DFT results

bond scission in adsorbed TiBr2 yielding TiBr* + Br* on the Si/Ti-terminated (131) plane of the C54 polymorph of TiSi2 (Miller indices for a < b < c) | rev-vdW-DF2 (remark: the saddle has no imaginary mode on a rigid slab) | transition-state Ti–Br bond length for the bond being broken 3.75 angstrom | net charge on the adsorbate at the saddle point (Bader partitioning) -0.09 e | ZPE(TS) − ZPE(reactant state) -0.01 eV